PET-OMat-S (machine-learned potential) gives tetragonal Ni$_3$Pt$_3$GeSi$_5$ (P4mm, no. 99) a Hill-averaged shear modulus G$_H$ of 51.82 GPa, a modulus of elasticity (Hill average) of 140.2 GPa, a C11 of 174.2 GPa, a C12 of 146.2 GPa, a C13 of 126.4 GPa and a C33 of 319.6 GPa.
PET-OMat-S (machine-learned potential) gives monoclinic Al$_2$InGaN$_4$ (C2/m, no. 12) a Hill-averaged shear modulus G$_H$ of 125.7 GPa, a modulus of elasticity (Hill average) of 313.9 GPa, a VRH Poisson's ratio of 0.249, a longitudinal wave velocity of the polycrystalline aggregate of 7.813 km s⁻¹, a polycrystalline shear wave velocity of 4.516 km s⁻¹ and a θ$_D$ from the mean sound velocity of 694.5 K.
PET-OMat-S (machine-learned potential) gives Pt2NiAg3 (C2/m) (on the lattice of Pt2NiCu3) a Hill-averaged shear modulus G$_H$ of 106.8 GPa, a modulus of elasticity (Hill average) of 293.1 GPa, a VRH Poisson's ratio of 0.372, a longitudinal wave velocity of the polycrystalline aggregate of 5.649 km s⁻¹, a polycrystalline shear wave velocity of 2.552 km s⁻¹ and a θ$_D$ from the mean sound velocity of 364.1 K.
MACE-MPA-0 (machine-learned potential) gives TiTaW3 (Fmm2) a Hill-averaged shear modulus G$_H$ of 85.68 GPa, a modulus of elasticity (Hill average) of 230.3 GPa, a VRH Poisson's ratio of 0.344, a longitudinal wave velocity of the polycrystalline aggregate of 4.789 km s⁻¹, a polycrystalline shear wave velocity of 2.337 km s⁻¹ and a θ$_D$ from the mean sound velocity of 306.9 K.
MACE-MPA-0+D3(BJ) (machine-learned potential) predicts that orthorhombic In$_2$O$_2$ClBr (Pmm2, no. 25) has a Hill-averaged shear modulus G$_H$ of 19.07 GPa, a modulus of elasticity (Hill average) of 46.07 GPa and a VRH Poisson's ratio of 0.208.
PET-OMAD-S (machine-learned potential) predicts that monoclinic In$_2$Sr$_3$Ge$_4$ (C2/m, no. 12) has a Hill-averaged shear modulus G$_H$ of 23.60 GPa, a modulus of elasticity (Hill average) of 59.85 GPa, a VRH Poisson's ratio of 0.268, a longitudinal wave velocity of the polycrystalline aggregate of 3.662 km s⁻¹, a polycrystalline shear wave velocity of 2.062 km s⁻¹ and a θ$_D$ from the mean sound velocity of 230.5 K.
PET-MAD-S 1.6+D3(BJ) (machine-learned potential) predicts that tetragonal SnMg$_2$Te$_4$ (I$\bar{4}$2m, no. 121) has a Hill-averaged shear modulus G$_H$ of 11.52 GPa, a modulus of elasticity (Hill average) of 29.66 GPa, a C11 of 31.55 GPa, a C12 of 13.14 GPa, a C13 of 22.48 GPa and a C33 of 37.28 GPa.
PET-MAD-S 1.6 (machine-learned potential) predicts that monoclinic Al$_2$GaIn$_3$Sb$_5$P (Cm, no. 8) has a Hill-averaged shear modulus G$_H$ of 25.32 GPa, a modulus of elasticity (Hill average) of 64.84 GPa, a VRH Poisson's ratio of 0.280, an estimated Vickers hardness (empirical correlation) of 3.824 GPa, a longitudinal wave velocity of the polycrystalline aggregate of 4.052 km s⁻¹ and a polycrystalline shear wave velocity of 2.239 km s⁻¹.
PET-OMat-S (machine-learned potential) predicts that triclinic CdCu$_2$GeS$_2$Te$_2$ (P1, no. 1) has a Hill-averaged shear modulus G$_H$ of 20.71 GPa, a modulus of elasticity (Hill average) of 54.81 GPa, a largest normal-mode wavenumber at the simulation cell's Brillouin-zone center of 307.0 cm-1, an energy relative to the ordered Fmm2 structure of 13.23 meV per atom, a VRH Poisson's ratio of 0.324 and a longitudinal wave velocity of the polycrystalline aggregate of 3.864 km s⁻¹.
MACE-MPA-0 (machine-learned potential) gives B1 gallium monophosphide a Hill-averaged shear modulus G$_H$ of 55.46 GPa, a modulus of elasticity (Hill average) of 138.4 GPa, a C11 of 204.8 GPa, a C12 of 34.93 GPa, a C44 of 41.41 GPa and a VRH Poisson's ratio of 0.248. In the lab, GaP (F-43m) shows a Young's modulus of 140 GPa. In the lab, GaP (zincblende, F-43m) shows a shear modulus of 58 GPa (isotropic polycrystal average) and a Poisson's ratio of 0.307.
MACE-MPA-0 (machine-learned potential) predicts that tetragonal PbFeMn$_2$ (P4/mmm, no. 123) (remark: doubtful: it relaxed to a cell whose proportions differ from the given one's by over 8%) has a Hill-averaged shear modulus G$_H$ of 42.96 GPa, a modulus of elasticity (Hill average) of 109.5 GPa, a C11 of 121.7 GPa, a C12 of 65.80 GPa, a C13 of 60.18 GPa and a C33 of 115.3 GPa.
SevenNet-0 (machine-learned potential) predicts that monoclinic ScRb$_2$SbSe$_4$ (P2/m, no. 10) has a Hill-averaged shear modulus G$_H$ of 14.65 GPa, a modulus of elasticity (Hill average) of 38.04 GPa, a VRH Poisson's ratio of 0.298, a longitudinal wave velocity of the polycrystalline aggregate of 3.372 km s⁻¹, a polycrystalline shear wave velocity of 1.807 km s⁻¹ and a θ$_D$ from the mean sound velocity of 192.8 K.
MACE-MPA-0 (machine-learned potential) gives WInO4 (Cmmm) (remark: doubtful: it relaxed to a cell whose proportions differ from the given one's by over 8%) a Hill-averaged shear modulus G$_H$ of 74.83 GPa, a modulus of elasticity (Hill average) of 197.4 GPa, a VRH Poisson's ratio of 0.319, a longitudinal wave velocity of the polycrystalline aggregate of 5.973 km s⁻¹, a polycrystalline shear wave velocity of 3.080 km s⁻¹ and a θ$_D$ from the mean sound velocity of 439.8 K.
MACE-MPA-0 (machine-learned potential) gives OsGaO4 (P21/c) a Hill-averaged shear modulus G$_H$ of 75.15 GPa, a modulus of elasticity (Hill average) of 196.9 GPa, a VRH Poisson's ratio of 0.310, a longitudinal wave velocity of the polycrystalline aggregate of 5.719 km s⁻¹, a polycrystalline shear wave velocity of 3.002 km s⁻¹ and a θ$_D$ from the mean sound velocity of 452.9 K.
MACE-MPA-0 (machine-learned potential) gives cubic GaMoF$_6$ (Fm$\bar{3}$m, no. 225) a Hill-averaged shear modulus G$_H$ of 40.32 GPa, a modulus of elasticity (Hill average) of 106.5 GPa, a C11 of 249.9 GPa, a C12 of 23.25 GPa, a C44 of 16.67 GPa and a VRH Poisson's ratio of 0.320.
PET-OMat-S (machine-learned potential) predicts that monoclinic Ta$_2$SnSe$_4$ (C2/m, no. 12) has a Hill-averaged shear modulus G$_H$ of 29.98 GPa, a modulus of elasticity (Hill average) of 76.19 GPa, a VRH Poisson's ratio of 0.271, a longitudinal wave velocity of the polycrystalline aggregate of 3.437 km s⁻¹, a polycrystalline shear wave velocity of 1.927 km s⁻¹ and a θ$_D$ from the mean sound velocity of 223.2 K.